When an unsupported 4-cation-layer Hf₀.₅Zr₀.₅O₂ (211) slab cleaved from the antipolar Pbca phase (Miller indices referred to a 10.0 × 5.2 × 5.1 Å cell, alternating Hf and Zr planes, clean surface) is calculated with r2SCAN+rVV10 (remark: not checked against measurements), the effective coordination number in cation layer 1 (counted from the face with the higher vacuum level) is 5.7, the effective coordination number in cation layer 2 (counted from the face with the higher vacuum level) is 6.8, the effective coordination number in cation layer 3 (counted from the face with the higher vacuum level) is 6.8 and the effective coordination number in cation layer 4 (counted from the face with the higher vacuum level) is 5.7.
We ran r2SCAN+rVV10//rev-vdW-DF2 on dissociation of adsorbed cyclo[C(CCH)CCHCHCH] into cyclo[C(CCH)CCCHCH]* and H* on Ir(211) (remark: the same calculation in rev-vdW-DF2 missed its lab check) and found that its activation barrier from the adsorbed reactant is 1.48 eV.